RbSmCdSe3 (Cmcm, No. 63) was studied in r2SCAN+rVV10, where its nearest neighbours (Cd–Se) equals 2.60 Å, its nearest neighbours (Sm–Se) equals 2.95 Å and its nearest neighbours (Rb–Se) equals 3.44 Å.